Calculations on an N atom (bonded to 4 Ga at 1.94 to 1.96 Å; 1.3 Å into the Al0.25Ga0.75N from the interface at the metal face (0001) of Al0.25Ga0.75N) in a stack of slab of Al0.25Ga0.75N with Si3N4-covered polar faces with DFT-HSE06 (remark: one small model of the interface) yield a ground-state intrinsic atomic orbital charge q_IAO of N of -0.86 e.

With DFT-HSE06, we obtain for an N atom (bonded to 1 H at 1.03 Å and 3 Si at 1.81 to 2.06 Å; 4.8 Å from the defect's centre; 3.2 Å into the amorphous Si3N4 from the interface) at an N vacancy (charge +1; 5.8 Å into the amorphous Si3N4 from the interface) in a stack of SiO2/Si3N4 stack (remark: one small model of the interface; atoms move off their sites) a ground-state intrinsic atomic orbital charge q_IAO of N of -0.90 e.